Compound	System	Theory	Remark	⁹¹Zr isotropic hyperfine coupling constant [MHz]
baddeleyite (zirconium oxide)	interstitial H paired with the O vacancy, charge -2, spin 1/2, on the O site with 4 Zr at a mean 2.21 Å, about C1 symmetry, nucleus: Zr with 6 O at 2.08 to 2.27 Å, 3.44 Å from the atom with the most spin	HSE06	hardly checked against measurements for such a metal; much of the isotropic part may be the PAW potential's error; the isotropic part is numerically unsure by about 3 MHz; the orbital term is left out, and may be large; the isotropic part lacks core polarization	-26.5